DFT results

hybrid DFT (HSE06) gives PdAuIn<sub>2</sub> in P4/mmm, tetragonal (at 15 GPa) (remark: without LO-TO splitting) a highest optical phonon frequency at Γ of 183 1/cm. r2SCAN+D3(BJ) predicts that AsP in P-3m1, trigonal has a lowest Γ-point phonon frequency excluding acoustic modes (imaginary reported as negative) of 38.62 1/cm. hybrid DFT (HSE06) predicts that wurtzite beryllium telluride (+1.5% biaxial strain in the (11-20) plane) has a calculated direct band gap of 3.495 eV, an energy relative to the unstrained structure of 4.275 meV atom⁻¹ and a mean in-plane stress σ<sub>∥</sub> (positive = tensile) of 2.052 GPa. In the lab, unstrained BeTe (F-43m) shows a smallest direct gap of 4.1 eV (298 K). HSE06+D3(BJ) predicts that ZrSn<sub>3</sub>S<sub>7</sub>Se in P3m1, trigonal has a calculated VBM–CBM gap of 1.3 eV. DFT (r2SCAN) gives RbBe<sub>2</sub>BO<sub>3</sub>F<sub>2</sub> in R32, rhombohedral a crystal density of 2.958 g cm⁻³, a mean NN distance of 1.602 Å, a cell length a of 4.442 Å, a cell parameter along the c axis of 19.74 Å and an average distance from the Rb site to its 6 nearest neighbors of 2.832 Å. As measured, it has a = 4.434, c = 19.758 Å (R32, single crystal, X-ray diffraction). BEEF-vdW gives Zr<sub>5</sub>Si in Cmmm, orthorhombic (on the lattice of Ta5Si) a density of states within about 0.2 eV of the Fermi energy of 1.222 states/eV per atom. DFT (r2SCAN) predicts that SrCa3S4 in P4/mmm has a calculated VBM–CBM gap of 2.8 eV. DFT (r2SCAN) predicts that Mg3Ni2Pd4Sb3 in Imm2 has a density of states within about 0.4 eV of the Fermi energy of 0.370 states/eV per atom, a maximum phonon frequency at Γ (simulation cell) of 262.8 1/cm and a mixing energy relative to MgPd<sub>2</sub>Sb and MgNi<sub>2</sub>Sb in the Fm-3m structure of 25.15 meV atom⁻¹. DFT (r2SCAN) gives CsZnAs in P63/mmc (remark: doubtful) an electron effective mass m* of 0.09 mₑ. DFT-PBEsol gives Ti<sub>2</sub>CSb in R-3m, rhombohedral (remark: without LO-TO splitting) a highest optical phonon frequency at Γ of 630 1/cm. HSE06+D3 gives tetragonal CHN in I4mm, tetragonal (at 1.5 GPa) a lowest Γ-point phonon frequency excluding acoustic modes (imaginary reported as negative) of 240.8 1/cm. PBEsol0 predicts that Ca<sub>4</sub>TeO<sub>3</sub> in Pm-3m, cubic has a calculated VBM–CBM gap of 4.2 eV. PET-OMAD-S (machine-learned potential) gives YHfAu4 in P4/mmm an average volume per atom of 19 Å^3/atom. DFT-PBEsol predicts that LuScS<sub>2</sub>O<sub>6</sub>ClF in Pm, monoclinic has an average volume per atom of 16 Å^3/atom. hybrid DFT (HSE06) gives HfTi<sub>2</sub>N<sub>2</sub> in Immm, orthorhombic a bulk modulus K of 218 GPa. hybrid DFT (HSE06) predicts that Zn<sub>2</sub>CdHgS<sub>3</sub>Se in Amm2, orthorhombic (+2.25% biaxial strain in the (100) plane) has a calculated VBM–CBM gap of 1.3 eV. DFT (LDA) predicts that ordered In<sub>0.8</sub>Al<sub>0.2</sub>N in R3m, rhombohedral has a calculated VBM–CBM gap of 0.0 eV. PET-OMat-S (machine-learned potential) gives ordered MgSe<sub>0.5</sub>Te<sub>0.5</sub> in P4/mmm, tetragonal an average volume per atom of 24 Å^3/atom. BLYP predicts that CoMn<sub>3</sub>Ni<sub>4</sub> in P4/mmm, tetragonal (+2.4% uniaxial strain along [110], other dimensions held) (remark: not the ground state) has a calculated VBM–CBM gap of 0.0 eV. DFT-PBEsol gives Hf2N2S in Immm (remark: doubtful: two programs disagree under PBEsol) a Tr(κ<sub>L</sub>)/3 at room temperature of 15.24 W/m-K and an average lattice thermal conductivity of the isotopically pure crystal at room temperature of 15.40 W/m-K. DFT (r2SCAN) gives L12 Mn<sub>3</sub>Ge (+1.2% uniaxial strain along [001]) an average volume per atom of 14 Å^3/atom. HSE12s predicts that TaNbPt<sub>3</sub> in Cmcm, orthorhombic has a calculated VBM–CBM gap of 0.0 eV. HSE06+D3(BJ) predicts that AlInSi<sub>2</sub>S<sub>6</sub> in Cm, monoclinic has a heat of formation of -0.8 eV per atom. DFT-PBEsol gives BaV<sub>2</sub>PdO<sub>8</sub> in P-3, trigonal (+2% biaxial strain in the (11-20) plane, other dimensions held) an energy relative to the unstrained structure of 3.608 meV atom⁻¹ and a mean in-plane stress σ<sub>∥</sub> (positive = tensile) of 1.977 GPa. PET-OMat-S (machine-learned potential) predicts that CsYSeTe in R3m, rhombohedral has an arithmetic mean of the Voigt and Reuss shear moduli of 17.99 GPa, a Hill-averaged Young's modulus of 44.95 GPa, a C<sub>11</sub> of 54.34 GPa, a C<sub>12</sub> of 15.56 GPa, a C<sub>13</sub> of 17.91 GPa and a C<sub>33</sub> of 57.30 GPa. DFT (r2SCAN) gives Nb<sub>3</sub>Mo<sub>5</sub> in Cmmm, orthorhombic a crystal density of 9.588 g cm⁻³, a mean NN distance of 2.767 Å, a cell length a of 6.403 Å, a unit-cell parameter b of 9.065 Å, a cell parameter along the c axis of 4.526 Å and an average distance from the Nb site to its 8 nearest neighbors of 2.775 Å. DFT (LDA) predicts that Cs2Na2TiTe4 in C222 has an average volume per atom of 38 Å^3/atom. HSE06+D3(BJ) predicts that lanthanum dibromide in R3m, rhombohedral (+2.4% biaxial strain in the (0001) plane) has a calculated VBM–CBM gap of 0.0 eV. hybrid DFT (HSE06) gives Hf<sub>3</sub>Au in Pm-3n, cubic a calculated VBM–CBM gap of 0.0 eV. GAM gives HfPdAgAl in F-43m (at 5 GPa) (remark: without LO-TO splitting) a highest optical phonon frequency at Γ of 259 1/cm. DFT-PBEsol predicts that B2 TiRu in Pm-3m, cubic (+4.5% shear strain between [001] and [110]) has a density of states within about 0.2 eV of the Fermi energy of 0.253 states/eV per atom, a Fermi velocity averaged over the Fermi surface of 7.319 10⁵ m/s, an energy relative to the unstrained structure of 8.092 meV atom⁻¹ and a shear stress of 4.113 GPa. DFT (r2SCAN) gives Y3ZrO in Pm-3m a heat of formation of -1.2 eV per atom.